Calculated properties

reduced-density amorphous InGaZnO$_{4}$ (ρ = 4.75 g cm⁻³), In atom (with a share of the trapped electrons; neighbours O at 2.14, 2.18, 2.29 and 2.54 Å; nearest metal In at 2.86 Å; 1.94 Å from the defect) at an O vacancy (charge 0; the missing O was bonded to 3 In; nearest metals In at 1.9 Å, In at 2.1 Å, In at 2.4 Å, Ga at 3.3 Å and Ga at 3.6 Å) / LAK on r2SCAN geometries (remark: such values missed their lab check, which had only other elements; a learned potential made the glass) / C_Q(¹¹⁵In): -395 MHz / asymmetry parameter η of the electric field gradient tensor: 0.60